DFT results

Formula & Space group & System & Theory & Remark & Result & measured \\
\hline
rhombohedral AlZn2Ca4 & R-3m & - & PET-MAD-S 1.6 (machine-learned potential) & - & formation energy -0.19 eV atom⁻¹ & - \\
Na3LuCl6 & R-3 & neutral Cl interstitial, 30-atom cell & DFT (PBEsol) & - & total spin magnetic moment of the cell 1 μB; largest single-site spin moment (m_max) 0.212 μB & - \\
trigonal Al3Cu2 & P-3m1 & Be_Cu, substituted fraction x = 1/12 & BEEF-vdW & doubtful: it includes the strain energy of another functional's geometry & substitution energy 0.98 eV & - \\
orthorhombic Cs2Te3 (100) surface & Immm & 4.4-Å-thick slab & LAK & - & computed direct band gap 1.331 eV & - \\
cubic PoSe3 & Im-3m & - & PET-MAD-S 1.6 (machine-learned potential) & - & V/N 26.0 Å³/atom & - \\
hexagonal lithium antimonide & P63/mmc & - & r2SCANh & - & computed maximum bandgap in the neighbourhood of the Fermi energy 1.265 eV; computed highest occupied to lowest unoccupied eigenvalue gap 1.265 eV & band gap = 1.0 eV (α, Na3As type, thermal gap, approximate) \\
tetragonal Ga2AuRhSr (110) surface & P4/nmm & 8.7-Å-thick slab & MS-B86bl & - & work function Φ 3.55 eV & - \\
tetragonal Sn2La4O (100) surface & I4/mmm & 7.2-Å-thick slab & DFT (r2SCAN) & - & mean NN distance 2.889 Å; film thickness t from the outermost nuclear positions 5.446 Å; min. internuclear distance 2.398 Å & - \\
tetragonal Ni2CoFe2Mn & P4mm & - & hybrid DFT (HSE06) & - & DOS within ~0.2 eV of E_F 0.402 states/eV per atom; spin polarization around the Fermi energy -51.41 %; largest single-site spin moment (m_max) 3.679 μB & - \\
tetragonal Rh3NbTi2 & P4/mmm & - & DFT (PBEsol) & - & incompressibility 221 GPa & - \\
tetragonal cadmium fluoride (110) surface & P42/mnm & 7.2-Å-thick slab & HSEsol+SOC & - & computed band-gap energy 4.66 eV & bulk CdF2 (cubic fluorite, Fm-3m): band gap = 8.0 eV \\
Sr2Rh4AgSn3 & P-4m2 & neutral Sn-on-Rh antisite (site 1 of 3), 30-atom cell & r2SCAN+rVV10 & - & DOS within ~0.4 eV of E_F 0.499 states/eV per atom & - \\
tetragonal Ni5Pd2Fe (100) surface & I4/mmm & 3.6-Å-thick slab & DFT (r2SCAN) & - & DOS within ~0.2 eV of E_F 1.190 states/eV per atom; spin polarization around the Fermi energy -64.18 %; largest single-site spin moment (m_max) 3.301 μB & - \\
SnSi6C & P1 & neutral C vacancy, 32-atom cell, from the pure elements & DFT (r2SCAN) & - & E_form -0.55 eV & - \\
Mo2WPt6Cu2Ni & Amm2 & - & OFR2 & doubtful: it includes the strain energy of another functional's geometry & formation energy -0.26 eV atom⁻¹ & - \\
triclinic SnHg2GeAs3P & P1 & - & DFT (r2SCAN) & - & D_calc 6.731 g cm⁻³; mean NN distance 2.465 Å; a-axis lattice constant 5.987 Å; lattice parameter b 6.010 Å; lattice parameter c 7.170 Å; mean separation ⟨d⟩ between arsenic and its 4 closest neighbors 2.601 Å & - \\
orthorhombic Au3LaSr (001) surface & Cmcm & 9.1-Å-thick slab & HSEsol & - & work function Φ 3.18 eV & - \\
Sc4Pt2Ag & R-3m & - & DFT (r2SCAN) & - & DOS within ~0.2 eV of E_F 0.691 states/eV per atom & - \\
tetragonal Fe2MnScC & P4/mmm & - & DFT (r2SCAN) & - & net magnetic moment μ 1.46 μB per atom & - \\
monoclinic Cu2NiCo4 & C2/m & - & DFT (PBEsol) & - & net magnetic moment μ 1.00 μB per atom & - \\
triclinic Al2Ag2S2TeSe & P1 & - & hybrid DFT (HSE06) & - & incompressibility 56 GPa & - \\
orthorhombic TaScC2 & Pmmn & B_C (next to 2 Sc and 4 Ta), 6.25% B substitution & DFT (r2SCAN) & - & a-axis lattice constant 3.211 Å; lattice parameter b 4.537 Å; lattice parameter c 6.490 Å; average of the 6 shortest interatomic distances from the doping site 2.312 Å; relative change in volume per atom 0.672 % & - \\
ZnGePAs & Cc & - & DFT (PBEsol) & - & shear sound speed (polycrystalline) 3.070 km s⁻¹; θ_D^el 367.9 K & - \\
CsCl-type ZnRh (110) surface & - & 6.3-Å-thick slab & DFT (PBEsol) & - & work function Φ 4.97 eV & - \\